Simulation summary

Q: What does r²SCAN give for an In atom (neighbours O at 2.07, 2.13, 2.21, 2.23, 2.27 and 2.30 Å; nearest metal Ga at 3.02 Å; 4.58 Å from the defect) at an O vacancy with one H 3.1 Å away (charge 0; as H on metal; the missing O was bonded to 1 In and 2 Ga; the metals nearest to the vacant site are Ga at 1.9 Å, Ga at 2.2 Å, In at 2.2 Å, Ga at 2.6 Å and Ga at 3.5 Å) in amorphous In-Ga oxide (In:Ga = 1:1) (remark: a learned potential made the glass; it may ionize in a larger cell; this form is never the stable one in HSE06)?
A: The s-orbital spin population in the atom's PAW sphere is 0.004 electrons, the l = 1 projected spin population in the atom's PAW augmentation sphere is 0.001 electrons and the l = 2 spin population in the atom's PAW augmentation sphere is 0.000 electrons.

Task: estimate the HSE06 ΔSCF on r2SCAN geometries result for an O atom (neighbours Ga at 1.94 Å (which has 4 O), Zn at 1.97 Å (4 O), Zn at 2.06 Å (4 O), Zn at 2.13 Å (4 O); 2.93 Å from the defect) at an O vacancy holding one H (charge +1; as H on metal; the missing O was bonded to 1 Ga and 2 Zn; nearest metals Ga at 1.8 Å, Zn at 2.1 Å, Zn at 2.8 Å, Zn at 3.2 Å and Zn at 3.3 Å) in amorphous mixed oxide of indium, gallium and zinc in the atomic proportions 1:1:4 (remark: not checked against measurements; a learned potential made the glass; without the cell's charged background, about 0.2 eV higher per unit of positive charge).
Answer: O 1s binding energy relative to the average for oxygen in the defect-free film 0.42 eV

Task: estimate the B2GP-PLYP-D3(BJ)//ωB97X-D3(BJ) result for the gas-phase ion-pair formation e⁻ + VCl3(OSiMe3) → VCl2(OSiMe3)⁺ + Cl⁻ + e⁻ (remark: not checked against measurements).
Answer: thermochemical onset at 0 K 7.75 eV

Task: estimate the PBEsol + harmonic transition-state theory on rescaled r2SCAN geometries and vibrations result for bromine diffusing interstitially in tungsten mononitride (Pm-3m) (at rest Br takes a site of N and pushes that atom out) (remark: not checked against measurements; the lowest interstitial has a host atom off its site, which may take a high barrier to reach; in the undisturbed crystal it would dissolve less, bind to vacancies much more strongly and perhaps move faster; the small cell strains the interstitial, raising its energy; one saddle of the network is mostly a move of host atoms, with an assumed prefactor; a lower path may have been missed; most of the impurity would be trapped at vacancies, so a measured diffusivity would be lower).
Answer: common logarithm of the diffusion constant in m² s⁻¹ at 100 °C -67.7, common logarithm of the diffusion constant in m² s⁻¹ at 400 °C -41.2, common logarithm of the diffusion constant in m² s⁻¹ at 800 °C -28.9, activation energy for diffusion from the Arrhenius slope at 400 °C 4.40 eV and log10 D0 (D0 in m²/s, T = 400 °C) -8.2

Q: What does rev-vdW-DF2 give for the overall reaction TiBr4(g) + 3 SiH3N(CH3)2(g) = TiSi(s) + 3 HN(CH3)2(g) + 2 SiBr2(g) + 3 H2(g) (remark: this method missed its lab check, putting depositions too far uphill)?
A: The ΔEel for the reaction is 3.50 eV, the reaction free energy at 200 °C with each gas at 1 bar is 1.08 eV, the reaction free energy at 300 °C with each gas at 1 bar is 0.58 eV and the reaction free energy at 400 °C with each gas at 1 bar is 0.09 eV.

Task: estimate the HSE result for an interstitial rhodium atom in 4H-silicon carbide (P63mc) (4H polytype, charge 0, spin 1/2, about C1 symmetry, nucleus: Si with 4 C at 1.85 to 2.01 Å and 1 Rh at 2.30 Å, 1.93 Å from the atom with the most spin) (remark: the isotropic part lacks core polarization).
Answer: ²⁹Si principal hyperfine coupling constant (smallest in magnitude) 15.1 MHz, ²⁹Si principal hyperfine coupling constant (intermediate in magnitude) 15.6 MHz and largest-magnitude principal value of the ²⁹Si hyperfine tensor 16.7 MHz

Q: What does optB88-vdW//rev-vdW-DF2 give for Ti(cyclo[CCHCHCHCHCH])(C6H6) adsorbed on Si/Ti-terminated C54-TiSi2(131) (axes a < b < c) (remark: the same calculation in rev-vdW-DF2 missed its lab check)?
A: The energy of formation from Ti(s), CH4(g) and H2(g) is 9.67 eV.

Task: estimate the r²SCAN result for palladium diffusion by exchange with a vacancy in tantalum carbide (Fm-3m) (on C's site, paired with a vacancy of C) (remark: not checked against measurements; activation energies built on it missed their lab check).
Answer: migration barrier in all three dimensions 3.32 eV and highest transition-state energy among the impurity hops, referenced to the ground-state impurity–vacancy complex 2.71 eV

Q: What does r²SCAN give for InAs (F-43m) (in shear on (001) along [110], other stresses relaxed)?
A: The volumetric strain at a shear strain of 21% is -0.4 %, the volumetric strain at a shear strain of 24.5% is -0.7 %, the volumetric strain at a shear strain of 28% is -1.0 %, the volumetric strain at a shear strain of 31.5% is -1.3 %, the volumetric strain at a shear strain of 35% is -1.7 % and the volumetric strain at a shear strain of 38.5% is -7.7 %.

Task: estimate the r2SCAN+rVV10 result for the reaction O-SiH3* + H2O2 → O-SiH2(OH)* + H2O (oxidant's insertion; following O-H* + SiH3(NiPr2) → O-SiH3* + HNiPr2; the grafted Si is bonded to one O of the surface) on hydroxylated α-cristobalite SiO2(101) with 4.9 single silanols per nm² (1.63 nm² cell) (remark: not checked against measurements).
Answer: activation energy from the adsorbed state 0.68 eV

Q: What does r2SCAN+rVV10 give for an interstitial manganese atom in 2H-molybdenum ditelluride (P63/mmc)?
A: The d_min(Mn–Te), q = +1 is 2.74 Å and the d_min(Mn–Mo), q = 0 is 2.38 Å.

Q: What does r2SCAN+rVV10 give for non-polar orthorhombic (Pbcn) HfO2 with Y on 12.5% of the cation sites, Ti on 6.25% of the cation sites and compensating vacancies on 3.12% of the O sites (stress-free, one quasi-random Hf26Y4Ti2O62 cell) (remark: not checked against measurements)?
A: The minimum pseudocubic lattice parameter is 5.003 Å, the pseudocubic lattice parameter bpc, with apc ≤ bpc ≤ cpc is 5.211 Å and the long-axis lattice parameter of the pseudocubic cell is 5.651 Å.

Task: estimate the GGA-PBEsol result for argon diffusing interstitially in anatase (titanium dioxide) (path: the lowest for long-range travel, charge 0) (remark: not checked against measurements).
Answer: migration energy barrier 0.57 eV

Task: estimate the transition-state theory on RPBE//r2SCAN+rVV10 result for the reaction CBr4(g) → CBr3* + Br* (dissociative adsorption; CBr3 goes to the Sb atom and Br to the In atom) at two bonded surface atoms (bare In and bare Sb) on bare InSb(110) (1.80 nm² cell) (remark: r2SCAN+rVV10 missed its lab check on barriers; its electronic state is in doubt; this method's largest rise lies between other states).
Answer: log₁₀ of the rate of crossing the barrier from the gas, per free site, in s⁻¹, at p = 1 Torr and T = 300 °C -2.3, log₁₀ of the rate of crossing the barrier from the gas, per free site, in s⁻¹, at p = 1 Torr and T = 400 °C -1.6 and log₁₀ of the rate of crossing the barrier from the gas, per free site, in s⁻¹, at p = 1 Torr and T = 500 °C -1.0

Q: What does r²SCAN give for a phosphorus substitutional on oxygen in zinc oxide (charge 0, Cs symmetry, atom: the defect's P, with 4 Zn as neighbours) (remark: may depend on the cell's size and k-points)?
A: The highest local vibrational mode (LVM) frequency with only this atom allowed to move is 331 1/cm, the Einstein-oscillator wavenumber ν̃_E for one atom vibrating along its second-stiffest axis in an otherwise rigid lattice is 327 1/cm and the lowest principal Einstein frequency of the atom with the rest of the lattice held fixed is 318 1/cm.

Task: estimate the transition-state theory with Eckart tunneling on ωB97M-V//ωB97X-D3(BJ) (ωB97X-V for some structures) result for the ligand redistribution WH(O)F3(g) + AlH3(g) → WH2(O)F2(g) + AlH2F(g) (remark: not checked against measurements; in ωB97M-V at 300 °C it's limited by collisions, so only an upper bound; overstated, as the saddle lies below the reactants; the pair may be trapped as a complex).
Answer: log10 of the high-pressure-limit rate constant (cm³ molecule⁻¹ s⁻¹) at 100 °C -9.4, log10 of the high-pressure-limit rate constant (cm³ molecule⁻¹ s⁻¹) at 200 °C -9.3, log10 of the high-pressure-limit rate constant (cm³ molecule⁻¹ s⁻¹) at 300 °C -9.3 and log10 of the high-pressure-limit rate constant (cm³ molecule⁻¹ s⁻¹) at 400 °C -9.2